Computed values

Ni2AuGe4 (R-3m) | DFT-r2SCAN | electrons per atom (filled shells, Ge 4p) 2.7 | band centre from the Fermi level (filled shells, Ge 4p) -4.15 eV
tetragonal Cr1 In2 Ni9 (P4/mmm) | DFT-r2SCAN | electrons per atom (filled shells, Cr 3d) 5.1 | band centre from the Fermi level (filled shells, Cr 3d) -2.54 eV | electrons per atom (filled shells, Ni 3d) 8.9 | band centre from the Fermi level (filled shells, Ni 3d) -1.87 eV | electrons per atom (filled shells, In 5s) 1.3 | band centre from the Fermi level (filled shells, In 5s) -6.76 eV
monoclinic K1 O2 Sb1 (C2/c) | DFT-r2SCAN | electrons per atom (filled shells, K 3p) 6.0 | band centre from the valence band top (filled shells, K 3p) -12.87 eV | electrons per atom (filled shells, Sb 5s) 1.4 | band centre from the valence band top (filled shells, Sb 5s) -6.66 eV | electrons per atom (filled shells, Sb 5p) 1.7 | band centre from the valence band top (filled shells, Sb 5p) -3.38 eV
Sc3Rh4In (R-3m) | DFT-r2SCAN | electrons per atom (filled shells, Sc 3d) 1.8 | band centre from the Fermi level (filled shells, Sc 3d) -2.74 eV | electrons per atom (filled shells, Rh 4d) 8.4 | band centre from the Fermi level (filled shells, Rh 4d) -2.85 eV | electrons per atom (filled shells, In 5s) 1.2 | band centre from the Fermi level (filled shells, In 5s) -6.67 eV
Pd2PtZn2 (Cmmm) | DFT-r2SCAN | electrons per atom (filled shells, Pd 4d) 9.5 | band centre from the Fermi level (filled shells, Pd 4d) -2.50 eV | electrons per atom (filled shells, Pt 5d) 9.3 | band centre from the Fermi level (filled shells, Pt 5d) -3.41 eV | electrons per atom (filled shells, Zn 3d) 10 | band centre from the Fermi level (filled shells, Zn 3d) -7.25 eV
monoclinic Al2 Ba3 Zn4 (C2/m) | DFT-r2SCAN | electrons per atom (filled shells, Ba 5p) 6.0 | band centre from the Fermi level (filled shells, Ba 5p) -14.17 eV | electrons per atom (filled shells, Zn 3d) 10 | band centre from the Fermi level (filled shells, Zn 3d) -7.50 eV | electrons per atom (filled shells, Al 3p) 3.6 | band centre from the Fermi level (filled shells, Al 3p) -2.17 eV
orthorhombic Ca2 Ni1 Pt2 (Immm) | DFT-r2SCAN | electrons per atom (filled shells, Ni 3d) 8.9 | band centre from the Fermi level (filled shells, Ni 3d) -1.27 eV | electrons per atom (filled shells, Pt 5d) 9.3 | band centre from the Fermi level (filled shells, Pt 5d) -3.27 eV
cubic Al1 Cr2 Fe1 (F$\bar{4}$3m) | DFT-r2SCAN | electrons per atom (filled shells, Cr 3d) 5.1 | band centre from the valence band top (filled shells, Cr 3d) -2.39 eV | electrons per atom (filled shells, Fe 3d) 6.9 | band centre from the valence band top (filled shells, Fe 3d) -2.18 eV | electrons per atom (filled shells, Al 3p) 2.6 | band centre from the valence band top (filled shells, Al 3p) -3.40 eV
triclinic Br8 Ce1 Cs1 Hg2 (P$\bar{1}$) | r2SCAN+rVV10 | electrons per atom (filled shells, Cs 5p) 6.0 | band centre from the valence band top (filled shells, Cs 5p) -8.38 eV | electrons per atom (filled shells, Ce 5d) 1.6 | electrons per atom (filled shells, Ce 4f) 1.2 | band centre from the valence band top (filled shells, Ce 4f) -0.29 eV | electrons per atom (filled shells, Hg 5d) 9.9
triclinic C9H13EuN4O9 (P-1) | r2SCAN+rVV10 | electrons per atom (filled shells, Eu 5d) 1.1 | band centre from the Fermi level (filled shells, Eu 5d) -4.31 eV | electrons per atom (filled shells, Eu 4f) 6.1 | band centre from the Fermi level (filled shells, Eu 4f) -1.32 eV | electrons per atom (filled shells, C 2p) 2.5 | band centre from the Fermi level (filled shells, C 2p) -5.14 eV
orthorhombic Co1 La1 Ni4 (Cmmm) | DFT-r2SCAN | electrons per atom (filled shells, La 5d) 2.5 | band centre from the Fermi level (filled shells, La 5d) -2.95 eV | electrons per atom (filled shells, La 4f) 0.3 | band centre from the Fermi level (filled shells, La 4f) -1.94 eV | electrons per atom (filled shells, Co 3d) 7.7 | band centre from the Fermi level (filled shells, Co 3d) -2.88 eV
rhombohedral Co1 La2 Ni3 (R$\bar{3}$m) | DFT-r2SCAN | electrons per atom (filled shells, Co 3d) 7.8 | band centre from the Fermi level (filled shells, Co 3d) -1.85 eV
monoclinic Br2 I2 K2 Mg1 (C2/m) | r2SCAN+rVV10 | electrons per atom (filled shells, K 3p) 6.0 | band centre from the valence band top (filled shells, K 3p) -12.47 eV | electrons per atom (filled shells, I 5p) 5.7 | band centre from the valence band top (filled shells, I 5p) -1.12 eV | electrons per atom (filled shells, Br 4p) 5.8 | band centre from the valence band top (filled shells, Br 4p) -1.36 eV
C8H16N2O2 (P21/c) | r2SCAN+rVV10 | electrons per atom (filled shells, N 2p) 3.6 | band centre from the valence band top (filled shells, N 2p) -6.34 eV
tetragonal Ga1 N1 Ti1 Y2 (P4/mmm) | DFT-r2SCAN | electrons per atom (filled shells, Y 4d) 1.9 | band centre from the Fermi level (filled shells, Y 4d) -2.31 eV | electrons per atom (filled shells, Ti 3d) 2.6 | band centre from the Fermi level (filled shells, Ti 3d) -1.73 eV | electrons per atom (filled shells, Ga 4s) 1.2 | band centre from the Fermi level (filled shells, Ga 4s) -6.33 eV
hexagonal Lu2 N1 S1 (P6$_3$/mmc) | DFT-r2SCAN | electrons per atom (filled shells, S 3p) 4.6 | band centre from the Fermi level (filled shells, S 3p) -5.11 eV
orthorhombic Br2 Cs2 I2 Pd1 (Pmm2) | r2SCAN+rVV10 | electrons per atom (filled shells, Cs 5p) 6.0 | band centre from the valence band top (filled shells, Cs 5p) -7.20 eV | electrons per atom (filled shells, Pd 4d) 9.1 | band centre from the valence band top (filled shells, Pd 4d) -1.52 eV | electrons per atom (filled shells, I 5p) 5.4 | band centre from the valence band top (filled shells, I 5p) -1.34 eV
orthorhombic Fe1 In1 O3 (Pnma) | r2SCAN+U | electrons per atom (filled shells, O 2p) 5.0 | band centre from the valence band top (filled shells, O 2p) -2.76 eV
tetragonal As1 B2 Mg2 Rh5 (P4/mbm) | DFT-r2SCAN | electrons per atom (filled shells, Rh 4d) 8.4 | band centre from the Fermi level (filled shells, Rh 4d) -3.25 eV | electrons per atom (filled shells, B 2p) 2.5 | band centre from the Fermi level (filled shells, B 2p) -4.90 eV | electrons per atom (filled shells, As 4s) 1.6 | band centre from the Fermi level (filled shells, As 4s) -12.54 eV
K4NpO2(SO4)2Cl (P2/c) | r2SCAN+U | electrons per atom (filled shells, S 3p) 1.2 | band centre from the valence band top (filled shells, S 3p) -7.16 eV | electrons per atom (filled shells, Cl 3p) 5.8 | band centre from the valence band top (filled shells, Cl 3p) -1.68 eV | electrons per atom (filled shells, O 2p) 4.8 | band centre from the valence band top (filled shells, O 2p) -3.69 eV
monoclinic Ge4 La3 Rh2 (C2/m) | DFT-r2SCAN | electrons per atom (filled shells, Ge 4s) 1.4 | band centre from the Fermi level (filled shells, Ge 4s) -8.68 eV | electrons per atom (filled shells, Ge 4p) 2.7 | band centre from the Fermi level (filled shells, Ge 4p) -2.72 eV
trigonal Cs3 F9 K2 Sc1 (P$\bar{3}$m1) | DFT-r2SCAN | electrons per atom (filled shells, Cs 5p) 5.9 | band centre from the Fermi level (filled shells, Cs 5p) -4.83 eV | electrons per atom (filled shells, K 3p) 6.0 | band centre from the Fermi level (filled shells, K 3p) -9.16 eV | electrons per atom (filled shells, Sc 3d) 1.1 | band centre from the Fermi level (filled shells, Sc 3d) -1.63 eV
cubic Ba1 Ga1 Sr3 (Pm$\bar{3}$m) | DFT-r2SCAN | electrons per atom (filled shells, Ba 5p) 6.0 | band centre from the Fermi level (filled shells, Ba 5p) -15.08 eV | electrons per atom (filled shells, Ga 4s) 1.7 | band centre from the Fermi level (filled shells, Ga 4s) -5.72 eV | electrons per atom (filled shells, Ga 4p) 3.6 | band centre from the Fermi level (filled shells, Ga 4p) -0.91 eV
Pr2Ni12As7 (P-6) | DFT-r2SCAN | electrons per atom (filled shells, As 4p) 3.8 | band centre from the Fermi level (filled shells, As 4p) -4.84 eV
triclinic C$_{18}$H$_{16}$O$_4$ (P$\bar{1}$) | r2SCAN+rVV10 | electrons per atom (filled shells, C 2p) 2.7 | band centre from the valence band top (filled shells, C 2p) -4.94 eV | electrons per atom (filled shells, H 1s) 0.7 | band centre from the valence band top (filled shells, H 1s) -5.42 eV | electrons per atom (filled shells, O 2p) 4.4 | band centre from the valence band top (filled shells, O 2p) -3.94 eV
La3Ni2O7 (Cmcm) | r2SCAN+U | electrons per atom (filled shells, O 2p) 4.9 | band centre from the Fermi level (filled shells, O 2p) -3.15 eV
rhombohedral As4 Cd1 Ga4 S1 (R3m) | DFT-r2SCAN | electrons per atom (filled shells, Cd 4d) 10 | band centre from the valence band top (filled shells, Cd 4d) -8.64 eV | electrons per atom (filled shells, Ga 4s) 1.1 | band centre from the valence band top (filled shells, Ga 4s) -7.01 eV | electrons per atom (filled shells, Ga 4p) 1.8 | electrons per atom (filled shells, As 4s) 1.5
monoclinic Fe1 Ga2 Ge1 O6 (C2/c) | r2SCAN+U | electrons per atom (filled shells, Ge 4s) 0.6 | band centre from the valence band top (filled shells, Ge 4s) -9.69 eV | electrons per atom (filled shells, Ge 4p) 0.9 | band centre from the valence band top (filled shells, Ge 4p) -6.68 eV | electrons per atom (filled shells, O 2p) 5.0 | band centre from the valence band top (filled shells, O 2p) -4.70 eV
orthorhombic Au1 Ge3 La2 (Imm2) | DFT-r2SCAN | electrons per atom (filled shells, La 5d) 2.1 | band centre from the Fermi level (filled shells, La 5d) -2.31 eV | electrons per atom (filled shells, La 4f) 0.2 | band centre from the Fermi level (filled shells, La 4f) -1.80 eV | electrons per atom (filled shells, Au 5d) 9.5 | band centre from the Fermi level (filled shells, Au 5d) -5.31 eV
tetragonal As3 Cu1 Ti2 (P$\bar{4}$m2) | DFT-r2SCAN | electrons per atom (filled shells, As 4p) 3.7 | band centre from the Fermi level (filled shells, As 4p) -3.26 eV
rhombohedral Au1 Mn1 Te2 (R$\bar{3}$m) | r2SCAN+rVV10 | electrons per atom (filled shells, Te 5p) 4.6 | band centre from the Fermi level (filled shells, Te 5p) -3.07 eV
tetragonal In12 Sb1 Sn3 (P4/mmm) | DFT-r2SCAN | electrons per atom (filled shells, Sn 5p) 2.3 | band centre from the Fermi level (filled shells, Sn 5p) -2.96 eV | electrons per atom (filled shells, Sb 5s) 1.7 | band centre from the Fermi level (filled shells, Sb 5s) -8.80 eV | electrons per atom (filled shells, Sb 5p) 3.2 | band centre from the Fermi level (filled shells, Sb 5p) -2.76 eV